Calculated properties

Formula, System, Functional, Remark, "Lower bound on log10 of the ratio of uptake rates, Cu(111) to SiO2, at 150 °C", "Lower bound on log10 of the ratio of uptake rates, Cu(111) to SiO2, at 250 °C", "Upper bound on log10 of the uptake-rate ratio, Cu(111) to SiO2, at 150 °C", "Upper bound on log10 of the uptake-rate ratio, Cu(111) to SiO2, at 250 °C"
"pair of bare Cu(111) and, as its reference, amorphous SiO2 with 4.1 OH/nm²", "initial uptake of HfCl4 after the inhibitor (dimethylamino)trimethylsilane (100 Pa; a full layer wherever it stays), precursor at 10 Pa", transition-state theory on rev-vdW-DF2//r2SCAN+rVV10 (no better than guessing on published processes), "this method missed its lab check on sticking probabilities; first steps on ideal surfaces, not a film's selectivity; one patch of a glass that a learned potential made; the limits are for a further step that takes 1 s or no time; the slab has a lower form; this approach missed its lab check on selectivity; uptake on SiO2 may be too high", 7.7, 4.1, 16.5, 14.3